First-principles data

ZnS (P63mc), +0.8% biaxial strain in the (0001) plane by GGA-PBEsol → out-of-plane strain ε_⊥ for the (0001) orientation -0.512 %
TiSiC2 (R3m), -1.5% biaxial strain in the (0001) plane by GGA-PBEsol → out-of-plane strain ε_⊥ for the (0001) orientation 0.811 %
rhombohedral MgGeO3 (R32, No. 155), -2.4% biaxial strain in the (0001) plane by GGA-PBEsol → out-of-plane strain ε_⊥ for the (0001) orientation 1.436 %
trigonal Ge2SbGaTe5 (P3m1, No. 156), +1% biaxial strain in the (0001) plane by rev-vdW-DF2 → out-of-plane strain ε_⊥ for the (0001) orientation -1.143 %